{"formula": "Li3PoO3(OH)", "sg": "P2_1/m, No. 11", "xc": "r²SCAN+rVV10", "mean electron mass [m_e]": 1.80}
{"formula": "CsTlCoBr4", "sg": "P2_1/m, No. 11", "xc": "r²SCAN+U+rVV10", "mean electron mass [m_e]": 44.00}